Calculated properties

Calculations on tetragonal strontium magnesium arsenide (SrMg₂As₂) (I4/mmm) with DFT (PBEsol) yield a calculated electronic band gap of 0.28 eV.